Simulation summary

- NaCsO [Pmn2₁, orthorhombic]: r²SCAN+rVV10 enthalpy of formation -1.22 eV/atom
- TiTc2Al2 [I4/mmm]: PBEsol enthalpy of formation -0.41 eV/atom